[DFT-HSE06] Ag3In3TeSe5 (Cm): alloy formation enthalpy from the R-3m parent compounds AgInSe2 and AgInTe2 = 5.103 meV per atom, DOS within ~0.4 eV of EF = 0.239 states/eV per atom